DFT results

Compound, Space group, Case, Theory, Average volume per atom [Å³/atom]
tetragonal ordered In0.6Ga0.4P, No. 119, -2.4% uniaxial strain parallel to [100], PET-MAD-S 1.6 (machine-learned potential), 23.1